DFT results

HfO2 [Pca21], La on Hf's site next to Ta on Hf's site, charge +1, spin 1/2, about C1 symmetry, nucleus: Hf with 7 O at 2.03 to 2.28 Å, 4.0 Å from the atom with the most spin | DD-PBE0 on HSE06 geometries (remark: a lower, rearranged state exists; the electron may be partly the host's own) | net spin within the atom's Voronoi cell: 0.007 electrons